Simulation summary

| Formula | Symmetry | Theory | Remark | Mixing energy relative to Ba₂CaLaTe₄ and Sr₂CaLaTe₄ in the P2/m structure [meV/atom] |
|---|---|---|---|---|
| BaSrCaLaTe₄ | #10 | PBEsol+D3(BJ) | doubtful: it includes the strain energy of another functional's geometry | 4.488 |